Computed values

formula & space group & case & experiment & method & remark & electron affinity χ [eV] \\
\hline
Ca3N2(100) slab & C2/m, #12 & 19.4 Å thin film & - & r2SCAN & - & 1.8 \\
Cd4ZnTe5(100) slab & I-4, #82 & 5.1 Å thin film & - & r²SCAN+D4 & - & 3.6 \\
Cd4HgSeTe4(100) slab & Imm2, #44 & 6.8 Å thin film & - & r2SCAN & - & 3.8 \\
HfSe2 & - & sheet & - & HSE06 & - & 4.8 \\
CsMgBr3 & P63/mmc & (10-10) surface, 13.1 Å film & - & LAK & - & 1.1 \\
LaNbO4 & I41/a & (101) surface, 9.7 Å film & - & HSE06 & - & 0.9 \\
BeAg2SnS4 & I-4 & (100) surface, 5.6 Å film & - & HISS & - & 3.3 \\
Ag2HgSiSe4(100) slab & I-42m, #121 & 5.8 Å thin film & - & r2SCAN & - & 4.5 \\
GaBNP & C2/m & sheet, 2 layers & - & HISS+SOC & - & 3.6 \\
CdZnS2 & - & film with its surfaces parallel to the (110) planes, t_film ≈ 10 Å, surface ∥ parent {21-30}_hex & - & HSE06 & - & 3.8 \\
BaPb4Se5(010) slab & Immm, #71 & 12.4 Å thin film & - & BEEF-vdW & - & 3.2 \\
Tl2SeCl2Br4(101) slab & I4/m, #87 & 11.6 Å thin film & - & EV93 & - & 4.1 \\
Pb2CdI6 & P-31m & sheet, 2 layers & - & TASK & - & 3.1 \\
RaO & - & film with its surfaces parallel to the (11-20) planes, thickness ≈ 12 Å, Sr substituted for the outermost Ra & - & r2SCAN & - & 0.7 \\
CdHgSSe(11-20) slab & P3m1, #156 & 4.2 Å thin film & - & PBEsol & - & 3.9 \\
Ge2Si3(110) slab & C2/c, #15 & slab thickness 9.4 Å, H-passivated & - & N12-SX & - & 3.0 \\
Hg2SSe(110) slab & I-42d, #122 & 8.5 Å thin film & - & HISS & - & 4.5 \\
Sc2O2ClBr & - & freestanding sheet & - & MS-PBEl & doubtful & 3.6 \\
BaI4(100) slab & P-1, #2 & 23.0 Å thin film & - & MS1 & - & 4.3 \\
RbO4Br(100) slab & Pnma, #62 & 14.1 Å thin film & - & PBEsol & - & 3.7 \\
SrY2F8(001) slab & C2, #5 & 5.1 Å thin film & - & HSE06 & - & 1.2 \\
Li2HgHF6 & C2/m & (100) surface, 11.2 Å film & - & HSE03+SOC & - & 8.0 \\
CaZrNi2Sb2 & R3m & (11-20) surface, 8.7 Å film & - & r2SCAN & - & 3.5 \\
alpha-cristobalite SiO2(001) slab & P4_12_12, #92 & 12.3 Å thin film & SiO2 (phase not stated): electron affinity 0.9 eV & SCAN+rVV10 & - & 4.1 \\
Sr2NiO3Cl & - & film with its surfaces parallel to the (100) planes, thickness ≈ 8 Å, Co substituted for the outermost Ni & - & HSE06 & doubtful & 4.8 \\
orthorhombic BaCu2S2(001) slab & - & 5.1 Å thin film & - & LDA & - & 3.2 \\
laurionite-type SrHOI(010) slab & - & 10.5 Å thin film & - & vdW-DF-cx & - & 1.2 \\
TeO3 & C2/m & sheet, 3 layers & - & LDA & - & 6.9 \\
Ac2S2Te(11-20) slab & P-3m1, #164 & 9.7 Å thin film & - & r²SCAN+D4 & - & 2.2 \\
BaGaAlTe4 & P4/nbm & (100) surface, 16.8 Å film & - & PBEsol & - & 4.2 \\
MnGa2O4(010) slab & C2/m, #12 & 7.5 Å thin film & - & HISS & not the ground state & 3.0 \\
PdSnSe4 & - & neutral Se-on-Sn antisite in a sheet, 36-atom cell & - & HSEsol & - & 5.1 \\